Computed values

Task: estimate the DFT (r2SCAN) result for the (100) facet of RbFr$_4$Br$_5$ [Immm] (5.1 Å thin film).
Answer: electron affinity 1.14 eV

Task: estimate the optPBE-vdW result for MoKCs$_2$Br$_3$Cl$_3$ [Fmm2] (remark: doubtful: the cell and its end members may not have kept one structure).
Answer: energy of mixing ΔE$_{mix}$ (reference states: Cs$_2$KMoBr$_6$ and Cs$_2$KMoCl$_6$, both in space group Fm-3m) 3.281 meV/atom